Calculated properties

r2SCAN gives Zr2MnRu (Fm-3m) an abs. cross section per particle volume (small sphere in water, 400–700 nm) of 14 μm²/μm³ and an abs. cross section per particle volume (small sphere in water, 700–1350 nm) of 5.9 μm²/μm³.

r2SCAN predicts that Mg3Pd4Pt3P2 (Cmmm) has a density of states at the Fermi level with spin-orbit coupling of 0.30 per eV per atom.

r2SCAN+rVV10 shifted to the HSE06 gap predicts that Si2O3(OH)2 (C2) has a refractive index for 589 nm light polarised parallel to the c-axis of 1.46, a refractive index along the b axis at 589 nm of 1.46 and a refractive index n at 589 nm for polarisation normal to (100) of 1.48.

r2SCAN predicts that La2Ga6Sn (P-3m1) has a plasma energy of 4.62 eV, an rms band velocity at the Fermi level of 7.08 ×10⁵ m/s, a product of resistivity and mean free path of 17.6 ×10⁻¹⁶ Ω m², a minimum unscreened plasma frequency of 4.26 eV, a maximum Drude plasma frequency of 4.78 eV and an electrical resistivity times electron mean free path (ρ·λ) for transport along the best axis of 16.8 ×10⁻¹⁶ Ω m².

r2SCAN gives Mg6IrIn2 (P-62m) a reflectance (λ = 450 nm) of 65 %, a reflectance (λ = 550 nm) of 67 %, a reflectance (λ = 633 nm) of 71 % and a reflectance (λ = 650 nm) of 71 %.

r2SCAN gives Y4MgFe (C2/m) a heat of formation of 0.1 eV atom⁻¹.

r2SCAN+rVV10 gives PdTeI (P42/mmc) a Pd-4d N(E_F) per eV per Pd atom of 0.25, a Te-5s N(E_F) per eV per Te atom of 0.013, a Te-5p N(E_F) per eV per Te atom of 0.48 and an I-5p N(E_F) per eV per I atom of 0.15.

r2SCAN predicts that Ca2Cu2Au (C2/m) has a density of states at the Fermi level with spin-orbit coupling of 0.42 per eV per atom.

r2SCAN predicts that Sr2Pd8P (Amm2) has a mean Sr Bader volume of 17.6 Å3, a mean Pd Bader volume of 19.3 Å3 and a mean P Bader volume of 15.5 Å3.

HSE06 predicts that Sr10Co2Fe3Mo5O30 (P-1) has a computed bandgap energy of 1.2 eV.

r2SCAN gives Zn3Ta2O8 (C2/c) a computed slope of the minimum direct gap vs. ln(V/V_0) of -4.40 eV and a bulk modulus −V(∂P/∂V) of 129 GPa.

r2SCAN shifted to the HSE06 gap gives double half-Heusler Ti2FeNiSb2 a computed optical absorption onset relative to E_g of 0.47 eV, a direct absorption onset at α = 10 μm⁻¹ of 1.78 eV, an α_dir(589 nm) of 59 per μm and a theoretical maximum power conversion efficiency of a 0.5 μm thick solar cell from direct absorption of 20.4 %.

r2SCAN predicts that ZrNiGe2 (P4/nmm) has an interband ε_2 at 3 eV of 16 and an interband ε_2 at 5 eV of 11.

r2SCAN with spin–orbit coupling gives Rb2Cr2O7 (P21/c) a spin splitting of the valence band of 0.00 meV, a valence-band spin-splitting strength α_v of 0.00 eV Å, a spin-orbit-induced spin splitting in the conduction band of 0.00 meV and a k-linear conduction-band spin-splitting coefficient of 0.00 eV Å.

r2SCAN gives Fe4Ni5Rh2 (P-1) an EFG V_zz (Rh) of 1.75 ×10²¹ V/m² and a quadrupole asymmetry parameter for rhodium of 0.27.

HSE06 gives LaIrPdGe2 (I-4m2) a computed bandgap energy of 0.0 eV.